DFT results

crystal  symmetry  case  functional  remark  magnetic moment [μB per atom]
Ti2Cu3Al  Cmmm  -  BLYP  -  0.22
Ta3Mn5Co3Zn  P3m1  -  LDA  -  0.00
CrFCl2  Immm  -  LDA  -  0.75
Pu2InGe  P4/mmm  -  r²SCAN  not the ground state  0.00
CaMnWO6  P312  -  vdW-DF-C09  -  0.33
CrPt2Sn  Fm-3m  -  HSE  not the ground state  1.02
V3Nb3Ge2Si  P-62m  at 20 GPa  GGA-PBEsol  -  0.11
FeBiO4  I4_1/a  at 3 GPa  LDA  -  0.50
Ni2In-type MnFeGe  P6_3/mmc  +2% uniaxial strain parallel to [1-100]  BEEF-vdW  -  1.51
VCu3  P63/mmc  on the lattice of VPd3  r²SCAN  -  0.73
MgMn2Cl6  C2/m  -  optB86b-vdW+U  not the ground state  1.11
BaFeO2H  P4/mmm  120° spin-spiral state  LDA  -  0.00
FeCoSi  P6_3/mmc  using the FeCoGa cell parameters  EV93  -  1.01
CoCuO4  I41md  on the lattice of IrCuO4  rev-vdW-DF2  -  0.38
SmHfSi  I4/mmm  -  GGA-PBEsol  -  2.09
Fe4NiAl2  R-3m  at 2 GPa  r²SCAN  -  1.29
Gd2MoO2  I4/mmm  using the Gd2BiO2 cell parameters  HSE  -  3.61
MnCoPtAl  F-43m  +1% equibiaxial strain in (110)  LDA  -  1.24
Cu4O3  I41/amd  -2.4% biaxial strain in the (110) plane  r²SCAN  -  0.28
CuS2C2O6H6  P-1  -  r2SCAN+D3(BJ)  -  0.06
Cr3MnSe8  R-3m  -4.5% equibiaxial strain in (0001)  r2SCAN+rVV10  -  0.81
UBi2  P4/nmm  -  HISS  not the ground state  1.00
O'3-NaNiO2  C2/m  +0.75% equibiaxial strain in (001)  GGA-PBEsol  -  0.25
WPt2Co  Cmcm  using the WRh2Co cell parameters  r²SCAN  -  0.29